Computed values

Compound & System & Method & Remark & Result \\
\hline
aqueous cleavage of the Si-Si bond of Si(SiH3)(CH3)(OH)-SiH3 (a cluster model of silicon with carbon) by OH⁻ & with 3 extra explicit water molecules and 1 M etchant, via an associative route & ωB97M-V/SMD//B3LYP-D4 & this method missed its lab check; the change with temperature is unreliable; B3LYP-D4 and ωB97M-V disagree, so the saddle may be misplaced & free energy of activation ΔG_act (80 °C, max. rise from reactants or any prior minimum) 53.7 kJ mol⁻¹; common logarithm of the transition-state theory (TST) rate per bond per second in 1 molar etchant at 80 °C 4.9 \\
the aqueous cleavage of the Si-O bond of Si(OH)F2-OSiH3 (a cluster model of SiO2) by HCl & 3 further explicit waters, etchant at 1 mol/L, its parts already together, associative path & ωB97M-V/SMD//B3LYP-D4 & this method missed its lab check; the change with temperature is unreliable & free energy of activation ΔG_act (80 °C, max. rise from reactants or any prior minimum) 90.6 kJ mol⁻¹; log10 of the pseudo-first-order Eyring rate constant per bond in s⁻¹ at 80 °C and 1 mol/L preassociated etchant -0.5 \\
aqueous cleavage of the Si-H bond of Si-H at a corner of a ten-atom cage cut from silicon and capped with H, as on a (111) face (a cluster model of silicon) by HF & direct reaction in 1 M etchant without forming an adduct, 3 extra explicit solvent waters & ωB97M-V/SMD//B3LYP-D4 & this method missed its lab check; the change with temperature is unreliable & free energy of activation ΔG_act (80 °C, max. rise from reactants or any prior minimum) 136.5 kJ mol⁻¹; common logarithm of the transition-state theory (TST) rate per bond per second in 1 molar etchant at 80 °C -7.3 \\
aqueous-phase Si–H hydrolysis by H2O in the SiH(SiH3)2-H cluster model of Si & associative reaction in pure water with 4 more waters included explicitly & ωB97M-V/SMD//B3LYP-D4 & this method missed its lab check; the change with temperature is unreliable & free energy of activation ΔG_act (80 °C, max. rise from reactants or any prior minimum) 134.3 kJ mol⁻¹; log10(k_Eyring/s⁻¹) per bond at 80 °C in pure water -7.0; free energy of activation ΔG_act (160 °C, max. rise from reactants or any prior minimum) 149.6 kJ mol⁻¹; log10(k_Eyring/s⁻¹) per bond at 160 °C in pure water -5.1 \\
the aqueous cleavage of the Si-O bond of Si(OH)3-OSiH3 (a cluster model of SiO2) by HF with HCl & 3 further explicit waters, etchant at 1 mol/L, its parts already together, associative path & ωB97M-V/SMD//B3LYP-D4 & this method missed its lab check; the change with temperature is unreliable & free energy of activation ΔG_act (80 °C, max. rise from reactants or any prior minimum) 68.4 kJ mol⁻¹; log10 of the pseudo-first-order Eyring rate constant per bond in s⁻¹ at 80 °C and 1 mol/L preassociated etchant 2.7 \\
H3O⁺-assisted cleavage of the Si–N bond by HF in water for the Si(NH2)3-NHBH2 cluster model of SiBN & explicit solvation by 3 extra waters, 1 molar etchant in preassociated form, associative channel & ωB97M-V/SMD//B3LYP-D4 & this method missed its lab check; the change with temperature is unreliable; probably overstates the barrier, as another protonated group would leave first; ωB97M-V's Si-N barriers are far below those from measured etch rates & free energy of activation ΔG_act (80 °C, max. rise from reactants or any prior minimum) 118.7 kJ mol⁻¹; log10 of the pseudo-first-order Eyring rate constant per bond in s⁻¹ at 80 °C and 1 mol/L preassociated etchant -4.7 \\
the aqueous cleavage of the Si-H bond of Si(OH)2F-H by water & 3 further explicit waters, in pure water, associative path & ωB97M-V/SMD//B3LYP-D4 & this method missed its lab check; the change with temperature is unreliable & free energy of activation ΔG_act (80 °C, max. rise from reactants or any prior minimum) 95.2 kJ mol⁻¹; log10(k_Eyring/s⁻¹) per bond at 80 °C in pure water -1.2; free energy of activation ΔG_act (160 °C, max. rise from reactants or any prior minimum) 108.9 kJ mol⁻¹; log10(k_Eyring/s⁻¹) per bond at 160 °C in pure water -0.2 \\
H3O⁺-assisted B–O bond scission by aqueous HF in the BF2–OSi(OH)3 cluster model of borosilicate glass & explicit solvation by 3 extra waters, 1 molar etchant in preassociated form, associative channel & ωB97M-V/SMD//B3LYP-D4 & this method missed its lab check; the change with temperature is unreliable; rough, as its top isn't a saddle & free energy of activation ΔG_act (80 °C, max. rise from reactants or any prior minimum) 62.2 kJ mol⁻¹; log10 of the pseudo-first-order Eyring rate constant per bond in s⁻¹ at 80 °C and 1 mol/L preassociated etchant 3.7 \\
aqueous-phase scission of the gallium–oxygen bond in Ga(OH)2(H2O)-OGa(OH)2(H2O) (a molecular model for Ga2O3) by HCl & 3 additional explicit water molecules, 1 M preassociated etchant, incoming ligand binds to the metal first & ωB97M-V/SMD//B3LYP-D4 & this method missed its lab check; the change with temperature is unreliable; the metal has fewer neighbors than in many solids, so may react far more easily than its film; the metal may hold too few waters; ωB97M-V's barriers on metals are below measured ones; forms with a further bridge, which can be much lower, were left out & free energy of activation ΔG_act (80 °C, max. rise from reactants or any prior minimum) 26.8 kJ mol⁻¹; log10 of the pseudo-first-order Eyring rate constant per bond in s⁻¹ at 80 °C and 1 mol/L preassociated etchant 8.9 \\
aqueous cleavage of the Ge-O bond of GeH3-OH by H2O2 (keeping its O-O bond) & with 3 extra explicit water molecules and 1 M etchant, via an associative route & ωB97M-V/SMD//B3LYP-D4 & this method missed its lab check; the change with temperature is unreliable & free energy of activation ΔG_act (80 °C, max. rise from reactants or any prior minimum) 101.0 kJ mol⁻¹; common logarithm of the transition-state theory (TST) rate per bond per second in 1 molar etchant at 80 °C -2.1 \\
aqueous-phase scission of the gallium–nitrogen bond in Ga(OH)2(H2O)-NHGa(OH)2(H2O) (a molecular model for GaN) by HF & 3 additional explicit H₂O, etchant at 1 mol L⁻¹, path starting with binding of the new group at the metal center & ωB97M-V/SMD//B3LYP-D4 & this method missed its lab check; the change with temperature is unreliable; the metal has fewer neighbors than in many solids, so may react far more easily than its film; the metal may hold too few waters; ωB97M-V's barriers on metals are below measured ones; forms with a further bridge, which can be much lower, were left out & free energy of activation ΔG_act (80 °C, max. rise from reactants or any prior minimum) 53.2 kJ mol⁻¹; common logarithm of the transition-state theory (TST) rate per bond per second in 1 molar etchant at 80 °C 5.0 \\
the aqueous cleavage of the Ta-N bond of TaO(OH)2-NHTaO(OH)2 (a cluster model of the oxidised surface of a nitride of Ta) by HF with H3O⁺ & 3 further explicit waters, etchant at 1 mol/L, its parts already together, a path on which the metal first binds the new group & ωB97M-V/SMD//B3LYP-D4 & this method missed its lab check; the change with temperature is unreliable; the metal has fewer neighbors than in many solids, so may react far more easily than its film; the metal may hold too few waters; ωB97M-V's barriers on metals are below measured ones; forms with a further bridge, which can be much lower, were left out & free energy of activation ΔG_act (80 °C, max. rise from reactants or any prior minimum) 54.8 kJ mol⁻¹; log10 of the pseudo-first-order Eyring rate constant per bond in s⁻¹ at 80 °C and 1 mol/L preassociated etchant 4.8 \\